Computed values

OH-terminated amorphous SiO₂ (4.1 OH nm⁻²), reaction CoCp(CO)2 → Co(C5H5)(CO)* + CO (CoCp(CO)2 = dicarbonyl(cyclopentadienyl)cobalt) at a full inhibitor layer of acetic acid (bound by AcOH + OH* → C2H3O2* + H2O; 3.4 per nm²), surface cell area 1.45 nm² by ωB97M-V//r2SCAN+rVV10 (remark: not checked against measurements; from a constrained structure, not a true saddle; one patch of a glass that a learned potential made; the slab has a lower form) → ETS − E(separated reactants) 1.22 eV, activation energy from the adsorbed state 1.95 eV, ETS(inhibited) − ETS(uninhibited), each at its best site 0.29 eV
clean Cu(111) surface, tricarbonyl(trimethylenemethane)ruthenium adsorbed on a full inhibitor layer of thiophene (bound by thiophene → C4H3S* + ½ H2; 4.7 per nm²), cell footprint 1.48 nm², gas pressure set to 10 Pa by transition-state theory on r2SCAN+rVV10 (remark: not checked against measurements; with estimated vibrations) → log10 of the fractional coverage of physisorbed or chemisorbed intact molecules in equilibrium with the gas at 250 °C, not counting reactions -8.7
OH-terminated amorphous HfO₂ (6.7 OH nm⁻²), reaction O-H* + SiCl4 → O-SiCl3* + HCl, cell footprint 1.19 nm², gas pressure set to 10 Pa by transition-state theory on ωB97M-V//r2SCAN+rVV10 (remark: not checked against measurements; one patch of a glass that a learned potential made) → Ea,des of the gaseous product at 250 °C (Arrhenius) 0.21 eV, log10 of the rate coefficient for desorption of the gaseous product in s⁻¹ at 250 °C 12.9
clean Ru(0001) surface, tricarbonyl(trimethylenemethane)ruthenium adsorbed on a full inhibitor layer of benzenethiol (bound by PhSH → C6H5S* + ½ H2; 1.9 per nm²), surface cell area 1.57 nm² by transition-state theory on r2SCAN+rVV10 (remark: not checked against measurements; with estimated vibrations) → Arrhenius activation energy Ea,des for desorption of the intact molecule, T = 250 °C 0.52 eV, log10(ν_des / s⁻¹) for desorption of the intact molecule at 250 °C 17.6, log10(k_des/s⁻¹) for molecular desorption at 150 °C 11.3, log10(k_des/s⁻¹) for molecular desorption at 250 °C 12.5